Calculated properties

* Cl migration along the Σ9 (221)[1-10] symmetrical tilt grain boundary in fcc Rh: r2SCAN (remark: this method missed its lab check) Em of the substitutional Cl–Rh vacancy pair along [1-10] 1.45 eV, Em of the substitutional Cl–Rh vacancy pair along [11-4] 1.45 eV, migration activation energy Em of interstitial(cy) Cl parallel to [1-10] 0.59 eV, migration activation energy Em of interstitial(cy) Cl parallel to [11-4] 2.33 eV